DFT results

r2SCAN+rVV10 gives monoclinic BaBi$_{2}$O$_{4}$ (C2/m) a theoretical density of 7.78 g/cm3, a decomposition energy ΔE$_{d}$ (compound minus competing phases) of -11 meV per atom and a cohesion energy of 4.52 eV atom⁻¹. r²SCAN predicts that orthorhombic Fe$_{7}$Ni$_{5}$ (Cmmm) has a theoretical density of 8.29 g/cm3, a decomposition energy ΔE$_{d}$ (compound minus competing phases) of 55 meV per atom, a cohesion energy of 4.70 eV atom⁻¹ and a density of states at the Fermi level of 0.69 per eV per atom. optB86b-vdW predicts that Ga8P8Se31S (P1) has a theoretical density of 4.15 g/cm3 and a decomposition energy ΔE$_{d}$ (compound minus competing phases) of 19 meV per atom. r2SCAN+rVV10 gives Nd2AgSe (Cmcm) a theoretical density of 7.38 g/cm3, a decomposition energy ΔE$_{d}$ (compound minus competing phases) of 12 meV per atom and a density of states at the Fermi level of 0.58 per eV per atom. r²SCAN predicts that tetragonal V$_{6}$RuGa (P4/mmm) has a theoretical density of 7.41 g/cm3, a decomposition energy ΔE$_{d}$ (compound minus competing phases) of 78 meV per atom, a cohesion energy of 4.88 eV atom⁻¹ and a density of states at the Fermi level of 0.73 per eV per atom. r²SCAN gives cubic ordered AlSb$_{0.125}$P$_{0.875}$ (F$\bar{4}$3m) a theoretical density of 2.68 g/cm3, a decomposition energy ΔE$_{d}$ (compound minus competing phases) of 42 meV per atom and a cohesion energy of 4.09 eV atom⁻¹. r²SCAN gives orthorhombic Zr$_{40}$Al$_{10}$C$_{20}$N (Amm2) (no spin) a theoretical density of 5.87 g/cm3, a cohesion energy of 6.67 eV atom⁻¹ and a density of states at the Fermi level of 0.46 per eV per atom. r2SCAN+rVV10 predicts that Li4TiS4 (I-42m) has a theoretical density of 1.87 g/cm3, a decomposition energy ΔE$_{d}$ (compound minus competing phases) of 58 meV per atom and a cohesion energy of 4.12 eV atom⁻¹.